Simulation summary

Within r2SCAN+rVV10, TiCu₇ intermetallic [No. 225] is found to have a calculated band gap of 0.0 eV.